Computed values

compound	system	functional	remark	result
clean Si(001)-(2×1) under −1.5% biaxial strain	reaction P (adatom) + Si (top layer) → P (top layer) + Si (adatom) (an adatom's exchange into the top layer), slab model with a 2.29 nm² lateral cell	transition-state theory on RPBE//r²SCAN+rVV10	not checked against measurements	log₁₀ of the first-order rate constant for barrier crossing at 400 °C, in s⁻¹ 5.8; log₁₀ of the first-order rate constant for barrier crossing at 600 °C, in s⁻¹ 7.5; log₁₀ of the first-order rate constant for barrier crossing at 800 °C, in s⁻¹ 8.6; log₁₀ of the first-order rate constant for barrier crossing at 1000 °C, in s⁻¹ 9.3
Si$_{0.5}$Ge$_{0.5}$(100)(2×1) with one F per dimer atom	etch step (*Si)SiF3 + *Ge-F → *Si + *Ge + SiF4(g) (SiF4 leaving, with a neighbour's F; once the site has reacted with 2 F2), one Si at the site starts with bonds of 1.56, 1.59 and 1.60 Å to F and 2.34 Å to another Si, simulation cell of 1.22 nm²	transition-state theory on HSE06-D3(BJ)//r²SCAN+rVV10	r2SCAN+rVV10 missed its lab check on barriers; one random arrangement of the alloy	log10 of the barrier-crossing rate constant in s⁻¹ at 25 °C 0.2; log10 of the barrier-crossing rate constant in s⁻¹ at 250 °C 5.7; log10 of the barrier-crossing rate constant in s⁻¹ at 600 °C 8.7
Si(110), with one F on each top Si atom	etch step (*Si)SiF3 → *SiF + SiF2(g) (SiF2 leaving; once the site has reacted with 2 F2), 1.25 nm² cell	transition-state theory on r²SCAN+rVV10	this method missed its lab check on barriers	base-10 logarithm of the rate constant k (s⁻¹) for crossing the activation barrier at 25 °C -13.2; base-10 logarithm of the rate constant k (s⁻¹) for crossing the activation barrier at 250 °C -1.9; base-10 logarithm of the rate constant k (s⁻¹) for crossing the activation barrier at 600 °C 4.1
α-cristobalite SiO2(101) with 4.9 single silanols per nm²	etch step (*O)2Si(OH)2 + H2O(g) + H2O(g) → (*O)Si(OH)3 + *OH + H2O(g) (H2O breaking the Si-O back bond, with a second H2O as the proton's relay; once the site has reacted with 1 H2O), 1.63 nm² cell	transition-state theory on RPBE//r²SCAN+rVV10	r2SCAN+rVV10 missed its lab check on barriers; a higher saddle may lie on the way	log10 of the unimolecular rate constant in s⁻¹ at 25 °C, adsorbed state to transition state -13.4; log10 of the unimolecular rate constant in s⁻¹ at 250 °C, adsorbed state to transition state -2.6; log10 of the unimolecular rate constant in s⁻¹ at 600 °C, adsorbed state to transition state 3.1
AlN(10-10), with one NH2 on each top Al and one H on each top N	reaction N-AlMe2* + NH3 + NH3 → N-AlMe(NH2)* + CH4 + NH3 (co-reactant's ligand exchange; following N-H* + AlMe3 → N-AlMe2* + CH4; the grafted Al is bonded to one N and one NH2 of the surface), 0.93 nm² cell	transition-state theory on r²SCAN+rVV10	this method missed its lab check on barriers; a higher saddle may lie on the way	log10 of the rate coefficient in s⁻¹ for crossing the barrier out of the adsorbed state at 100 °C -14.1; log10 of the rate coefficient in s⁻¹ for crossing the barrier out of the adsorbed state at 200 °C -8.8; log10 of the rate coefficient in s⁻¹ for crossing the barrier out of the adsorbed state at 300 °C -5.4; log10 of the rate coefficient in s⁻¹ for crossing the barrier out of the adsorbed state at 400 °C -3.0
otherwise Cl-covered Ge(001)-2×1	reaction AsH3(g) → AsH2* + H* (dissociative adsorption) at the two atoms of one dimer (bare Ge and bare Ge), 2.56 nm² cell	transition-state theory on HSE06-D3(BJ)//r²SCAN+rVV10	r2SCAN+rVV10 missed its lab check on barriers	log10 of the rate coefficient in s⁻¹ for crossing the barrier out of the adsorbed state at 300 °C 5.1; log10 of the rate coefficient in s⁻¹ for crossing the barrier out of the adsorbed state at 400 °C 6.2; log10 of the rate coefficient in s⁻¹ for crossing the barrier out of the adsorbed state at 500 °C 7.1
fluorine-passivated α-Al$_2$O$_3$(0001) with 10.2 fluorine atoms per nm²	ligand transfer F* + AlCl(CH3)2 → Cl* + AlF(CH3)2, which hands Cl to a top Al atom (originally bonded to 2 O and 2 F), periodic surface cell, 1.37 nm² in area	transition-state theory on r²SCAN+rVV10	this method missed its lab check on barriers; a higher saddle may lie on the way; a lower path may exist; the products lie above the transition state; the starting site has a lower form	log10 of the unimolecular rate constant in s⁻¹ at 150 °C, adsorbed state to transition state 10.8; log10 of the unimolecular rate constant in s⁻¹ at 250 °C, adsorbed state to transition state 11.1; log10 of the unimolecular rate constant in s⁻¹ at 350 °C, adsorbed state to transition state 11.3
otherwise H-covered 4H-SiC(000-1)	reaction BH2* → BH* + H* (decomposition of an adsorbed fragment; the group's H moves to a surface C atom that is two bonds from its site) at two neighbouring top atoms (C-BH2 and bare C), slab model with a 0.98 nm² lateral cell	transition-state theory on ωB97M-V//r²SCAN+rVV10	r2SCAN+rVV10 missed its lab check on barriers	log₁₀ of the first-order rate constant for barrier crossing at 1100 °C, in s⁻¹ 8.6; log₁₀ of the first-order rate constant for barrier crossing at 1350 °C, in s⁻¹ 9.3; log₁₀ of the first-order rate constant for barrier crossing at 1600 °C, in s⁻¹ 9.8
H-covered Si(001)-2×1, strained by +1.5% in its plane	reaction Sn (second layer) + Si (top layer) → Sn (top layer) + Si (second layer) (direct exchange between the top two layers; the two bonded atoms swap places directly, with no adatom or vacancy to help), 2.44 nm² cell	transition-state theory on rev-vdW-DF2//r²SCAN+rVV10	not checked against measurements	log₁₀ of the first-order rate constant for barrier crossing at 400 °C, in s⁻¹ -4.1; log₁₀ of the first-order rate constant for barrier crossing at 600 °C, in s⁻¹ 0.2; log₁₀ of the first-order rate constant for barrier crossing at 800 °C, in s⁻¹ 2.8; log₁₀ of the first-order rate constant for barrier crossing at 1000 °C, in s⁻¹ 4.7